compound, case, method, remark, log10 of the forward rate constant in s⁻¹ (200 °C), log10 of the forward rate constant in s⁻¹ (300 °C), log10 of the forward rate constant in s⁻¹ (400 °C), "log10 of the backward rate constant in s⁻¹ (300 °C, per site at unit coverages)"
the reaction HI* → H* + I* on Ru(0001) precovered with 1.9 (Cp) per nm², 1.59 nm² cell, harmonic transition-state theory on optB88-vdW//rev-vdW-DF2, the same calculation in rev-vdW-DF2 missed its lab check on clean surfaces' barriers, 10.7, 11.0, 11.3, -7.8